With DFT-r2SCAN, we obtain for Mo4W5 in P-3m1, no. 164 (+1.5% shear, axes [1-100] and [0001]) a ⟨dNN⟩ of 2.730 Å, a minimum distance from Mo to its nearest neighbors of 2.728 Å and a longest Mo bond length in the first coordination shell of 2.753 Å.

With DFT-r2SCAN, we obtain for La3CuGe3 in Imm2, no. 44 (biaxially strained by -3% in the (001) plane, cell otherwise fixed) a ⟨dNN⟩ of 2.710 Å, a minimum distance from Ge to its nearest neighbors of 2.351 Å and a longest Ge bond length in the first coordination shell of 2.574 Å.

Calculations on Hf2ZrSSe5 in Cm, no. 8 (biaxially strained by +2% in the (001) plane, cell otherwise fixed) with HSE06+D3 yield a ⟨dNN⟩ of 2.619 Å, a minimum distance from Hf to its nearest neighbors of 2.543 Å and a longest Hf bond length in the first coordination shell of 2.684 Å.

Calculations on TlAlPAs in Cm, no. 8 (using the InAlPAs cell parameters) with DFT-HSE06 yield a ⟨dNN⟩ of 2.429 Å and an average nearest-neighbor distance at the 4-coordinate Tl site of 2.608 Å.

With DFT-HSE06, we obtain for Li4OBr2 in I4/mmm, no. 139 (uniaxial ε_[110] = +2.25%, ε⊥ = 0) a ⟨dNN⟩ of 2.156 Å, a minimum distance from Li to its nearest neighbors of 1.871 Å and a longest Li bond length in the first coordination shell of 1.972 Å.

With DFT-r2SCAN, we obtain for ordered W0.5Mo0.5Ru in Pmmm, no. 47 (using the WMoPt2 cell parameters) a ⟨dNN⟩ of 2.713 Å and an average nearest-neighbor distance at the 12-coordinate Ru site of 2.787 Å.

Calculations on Sn2Si2CGe3 in Amm2 (-4.5% uniaxial strain along [001], other dimensions held) with DFT-r2SCAN yield a ⟨dNN⟩ of 2.253 Å, a minimum distance from Ge to its nearest neighbors of 2.314 Å and a longest Ge bond length in the first coordination shell of 2.554 Å.

Calculations on ordered Mg0.5Zn0.5O in C222, no. 21 (using the CdZnO2 cell parameters) with DFT-r2SCAN yield a ⟨dNN⟩ of 2.078 Å and an average nearest-neighbor distance at the 4-coordinate Mg site of 2.077 Å.

With DFT-r2SCAN, we obtain for Si (silicon) in Ia-3, no. 206 (biaxially strained by +1% in the (111) plane, cell otherwise fixed) a ⟨dNN⟩ of 2.321 Å, a minimum distance from Si to its nearest neighbors of 2.318 Å and a longest Si bond length in the first coordination shell of 2.415 Å.

Calculations on ordered Hf0.5Zr0.5Mo in P4/mmm, no. 123 (using the HfTaMo2 cell parameters) with DFT-r2SCAN yield a ⟨dNN⟩ of 2.825 Å and an average nearest-neighbor distance at the 8-coordinate Zr site of 2.823 Å.

Calculations on rock-salt SrO in Fm-3m (+1.6% biaxial strain in the (001) plane, other dimensions held) with DFT-r2SCAN yield a ⟨dNN⟩ of 2.580 Å, a minimum distance from O to its nearest neighbors of 2.580 Å and a longest O bond length in the first coordination shell of 2.621 Å.

With DFT-r2SCAN, we obtain for ordered NbAs0.5P0.5 in Pc, no. 7 (+1.8% shear, axes [100] and [010]) a ⟨dNN⟩ of 2.566 Å, a minimum distance from Nb to its nearest neighbors of 2.554 Å and a longest Nb bond length in the first coordination shell of 2.611 Å.

With DFT-HSE06, we obtain for ordered Cd0.25Zn0.75S0.75Te0.25 in Cm, no. 8 (uniaxial ε_[100] = +3%, ε⊥ = 0) a ⟨dNN⟩ of 2.453 Å, a minimum distance from Te to its nearest neighbors of 2.591 Å and a longest Te bond length in the first coordination shell of 2.737 Å.

Calculations on Zn7P in Fm-3m, no. 225 (using the Cu7P cell parameters) with DFT-r2SCAN yield a ⟨dNN⟩ of 2.540 Å and an average nearest-neighbor distance at the 12-coordinate Zn site of 2.540 Å.

Calculations on CrMo2Os6Si3 in Immm (on the lattice of CrMo2Fe6Si3) with DFT-PBEsol yield a ⟨dNN⟩ of 2.406 Å and an average nearest-neighbor distance at the 14-coordinate Os site of 2.615 Å.

Calculations on AgCu in R-3m, no. 166 (using the PtCu cell parameters) with DFT-r2SCAN yield a ⟨dNN⟩ of 2.646 Å and an average nearest-neighbor distance at the 12-coordinate Ag site of 2.681 Å.

Calculations on Pt5InP in P4/mmm, no. 123 (using the Pt5AlP cell parameters) with DFT-r2SCAN yield a ⟨dNN⟩ of 2.506 Å and an average nearest-neighbor distance at the 12-coordinate In site of 2.800 Å.

With DFT-r2SCAN, we obtain for Pd2Cu2InSn in I4mm (+1.6% biaxial strain in the (110) plane, other dimensions held) a ⟨dNN⟩ of 2.666 Å, a minimum distance from Pd to its nearest neighbors of 2.625 Å and a longest Pd bond length in the first coordination shell of 2.899 Å.

Calculations on ordered Cd0.75Hg0.25Se0.25Te0.75 in Amm2, no. 38 (using the Pb3HgSeTe3 cell parameters) with DFT-r2SCAN yield a ⟨dNN⟩ of 2.766 Å and an average first-shell bond length around the Cd site of 3.287 Å.

Calculations on W2CrSe4Te2 in P3m1, no. 156 (uniaxial ε_[0001] = -3.6%, ε⊥ = 0) with r2SCAN+rVV10 (remark: not the ground state; doubtful) yield a ⟨dNN⟩ of 2.553 Å, a minimum distance from Se to its nearest neighbors of 2.536 Å and a longest Se bond length in the first coordination shell of 2.537 Å.

With DFT-r2SCAN, we obtain for TaCuGeSi in P4/nmm, no. 129 (using the HfCuGeSi cell parameters) a ⟨dNN⟩ of 2.571 Å and an average nearest-neighbor distance at the 12-coordinate Ta site of 2.869 Å.

With r2SCAN+rVV10, we obtain for FeGeO3 (iron metagermanate) in Pmma, no. 51 (using the CuGeO3 cell parameters) a ⟨dNN⟩ of 1.801 Å and an average nearest-neighbor distance at the 4-coordinate Fe site of 1.985 Å.

Calculations on rhombohedral aluminum carbide in R-3m, no. 166 (+1.12% shear, axes [1-100] and [0001]) with DFT-r2SCAN yield a ⟨dNN⟩ of 1.961 Å, a minimum distance from Al to its nearest neighbors of 1.914 Å and a longest Al bond length in the first coordination shell of 2.161 Å.

Calculations on Ti2Co2Cu in Immm, no. 71 (using the Ti2Co2Al cell parameters) with DFT-r2SCAN yield a ⟨dNN⟩ of 2.336 Å and an average nearest-neighbor distance at the 4-coordinate Cu site of 2.454 Å.